Simulation summary

monoclinic Mo4Mn5CrFe2 (C2/m, monoclinic) / DFT (PBEsol) (remark: doubtful: the average over energy may be far from the value at the Fermi level itself, and can even change the other way) / DOS near E_F (about ±0.4 eV): 1.239 states/eV per atom
LiRhSe2 (P-3m1) / PBEsol+DMFT / computed electronic band gap: 0.77 eV
tetragonal BaMgAu2Ga (I-4m2, tetragonal), In_{Au} center, 1-in-10 replacement / DFT (PBEsol) / ΔE_sub: 0.67 eV
monoclinic Ca2AlGeAs(010) (P21/m, monoclinic), 4.2 Å thick film / SevenNet-0 (machine-learned potential) / surface energy: 0.71 J/m²
rhombohedral Cd4Se3Te (R3m, rhombohedral), Br_{Se} center (site 3 of 3), 1-in-12 replacement / DFT (PBEsol) / computed energy gap between occupied and unoccupied states: 0.000 eV
cubic MgHfIr2(110) (Fm-3m, cubic), 11.2 Å thick film / PET-OMat-S (machine-learned potential) / surface energy: 1.91 J/m²
HfTa2Ge2 (P4/mbm) / hybrid DFT (HSE06) / DOS near E_F (about ±0.4 eV): 0.238 states/eV per atom
Pt2Au19Cu14 (P1), close pair / EAM (force field) / pair interaction energy E_int (negative values indicate attraction): -0.113 eV
monoclinic BaSrSnGe (C2, monoclinic) / optB86b-vdW / DOS near E_F (about ±0.4 eV): 0.436 states/eV per atom
monoclinic Ca2Pd2TeSeO12 (C2, monoclinic) / optB86b-vdW (remark: doubtful: it includes the strain energy of another functional's geometry) / formation energy referenced to the P312 phases of CaPdSeO6 and CaPdTeO6: 1.962 meV per atom
rhombohedral Hf5Ti2C3N4 (R3m, rhombohedral), Zr_{Hf} center (site 5 of 5), Zr doping level: 20% / DFT (r2SCAN) / a: 3.191 Å / c lattice constant: 54.57 Å / average distance from the impurity site to the 6 nearest atoms: 2.319 Å / ΔV/V (per-atom volumes): 0.667 %
tetragonal HoAgTe2(001) (P-421m, tetragonal), 9.3 Å thick film / DFT (PBEsol) / magnetization M: 0.97 Bohr magnetons per atom
NbPt3Al2 (P4/mmm), (101) surface, 13.7 Å film / hybrid DFT (HSE06) (remark: doubtful: it includes the strain energy of another functional's geometry) / surface energy: 2.09 J/m²
FeRhCoGa (F-43m), (110) surface, 8.2 Å film / DFT (LDA) / magnetization M: 1.13 Bohr magnetons per atom
monoclinic Hf3ZrC2N2(010) (C2/m, monoclinic), 8.1 Å thick film / hybrid DFT (HSE06) (remark: doubtful: it includes the strain energy of another functional's geometry) / surface energy: 3.38 J/m²
trigonal Nb3WSi2C6 (P3m1, trigonal), neutral V_{C} center (site 5 of 6), 36-atom supercell, referenced to the pure elements / rev-vdW-DF2 (remark: doubtful: it includes the strain energy of another functional's geometry) / E_f: 1.12 eV